First-principles data

the Be2ClF7 (010) surface in Ama2, #40 was studied in r2SCAN+rVV10, where its surface energy per unit area equals 0.44 J m⁻².

The (101) surface of NbNOF6 in P-1 was studied in r2SCAN+rVV10, where its surface energy per unit area equals 0.21 J m⁻².

The (110) surface of GaSn2Br5 in I4/mcm was studied in r2SCAN+rVV10, where its surface energy per unit area equals 0.23 J m⁻².

The (021) surface of Be2InGa3Sn2As8 in P2 was studied in DFT (r2SCAN), where its surface energy per unit area equals 0.74 J m⁻².

Within r2SCAN+rVV10, the FeSeS (410) surface in Pbca, #61 (no spin) is found to have a surface energy per unit area of 1.36 J m⁻².

The (105) surface of Rb2Zn2As2Br in I4/mmm was studied in DFT (r2SCAN), where its surface energy per unit area equals 0.33 J m⁻².

The (001) surface of P2S3 in P21 was studied in r2SCAN+rVV10, where its surface energy per unit area equals 0.12 J m⁻².

the ordered Hf0.4Zr0.2Ti0.4N (001) surface in I4/mmm, #139 was studied in DFT (r2SCAN), where its surface energy per unit area equals 1.30 J m⁻².

Within DFT (r2SCAN), the (001) surface of tetragonal Mo2B in I4/mcm is found to have a surface energy per unit area of 3.00 J m⁻².

Within DFT (r2SCAN), the Ca3La4Si4S5 (10-14) surface in R-3m, #166 is found to have a surface energy per unit area of 0.90 J m⁻².

Within r2SCAN+rVV10, the (111) surface of Ba2HfTaO6 in Fm-3m is found to have a surface energy per unit area of 1.70 J m⁻².

the Ti2Ta2O9 (010) surface in P2/m, #10 was studied in DFT (r2SCAN), where its surface energy per unit area equals 0.76 J m⁻².